First-principles data

At the GLLB-SC level, SnSiO$_{4}$ in F$\bar{4}$3m, cubic shows a theoretical smallest direct gap of 6.219 eV.